DFT results

r2SCAN+D4 run on LiTa2S6 [P-31m] finished: magnetic moment per atom = 0.00 μB per atom